Crystal & Case & Method & Mean Ni-Ti bond length between added atoms and the substrate [Å] & Mean Si-Ti bond length between added atoms and the substrate [Å] \\
\hline
Si-terminated fluorite NiSi2(111) with one adsorbed Ti atom per cell & cut with its top layer 0.78 Å above the next (Ni) layer, 151 Å² surface cell & r²SCAN & 2.77 & 2.47 \\